DFT results

Q: What does MACE-MPA-0+D3(BJ) (machine-learned potential) give for Sr6SnGeO2 (Pmma) (2 + 2 superlattice)?
A: The volume is 26 Å³ per atom.

Task: estimate the GFN1-xTB (tight binding) result for CoNiSi4 (P4/nmm) (2 + 2 superlattice).
Answer: volume 14 Å³ per atom

Q: What does PET-OMat-S (machine-learned potential) give for HfTiGe$_{2}$Si$_{2}$ (F222) ((1,1) superlattice)?
A: The volume is 16 Å³ per atom.

Task: estimate the r²SCAN result for In$_{2}$Ga$_{2}$Sb$_{3}$P (Cmm2) ((1,1) superlattice).
Answer: volume 29 Å³ per atom

Q: What does GGA-PBEsol give for Ta$_{2}$Zr$_{2}$Si$_{3}$Ge (Pm)?
A: The volume is 17 Å³ per atom.

Q: What does LDA give for ZrTiCl$_{8}$ (P-1) ((2,2) superlattice)?
A: The volume is 24 Å³ per atom.

Task: estimate the GGA-PBE result for LaPd2GaSb (P4/nmm) (1 + 1 superlattice).
Answer: volume 21 Å³ per atom

Q: What does GGA-PBE give for Ta$_{2}$Nb$_{4}$C$_{3}$N$_{3}$ (Pm) ((1,1) superlattice)?
A: The volume is 11 Å³ per atom.

Q: What does GGA-PBE give for Li$_{2}$BrCl (R-3m) ((4,4) superlattice)?
A: The volume is 19 Å³ per atom.

Q: What does BLYP give for Zn$_{2}$AlInP$_{2}$S$_{2}$ (R3m) ((2,2) superlattice)?
A: The volume is 24 Å³ per atom.

Task: estimate the SevenNet-0 (machine-learned potential) result for La$_{2}$SbF$_{2}$Cl (P4mm) (remark: doubtful: it relaxed to a cell whose proportions differ from the given one's by over 8%).
Answer: volume 23 Å³ per atom

Q: What does GFN1-xTB (tight binding) give for Al$_{2}$AsP (P3m1) ((1,1) superlattice)?
A: The volume is 21 Å³ per atom.

Task: estimate the LDA result for WMoS$_{4}$ (P-6m2).
Answer: volume 17 Å³ per atom

Q: What does LDA give for Pb$_{3}$CdTe$_{2}$Se$_{2}$ (P2$_{1}$/m) ((2,2) superlattice)?
A: The volume is 28 Å³ per atom.

Task: estimate the r²SCAN result for PbSnSTe (R3m).
Answer: volume 29 Å³ per atom

Task: estimate the MS2 result for CsSnCl$_{2}$Br perovskite (P4/mmm).
Answer: volume 36 Å³ per atom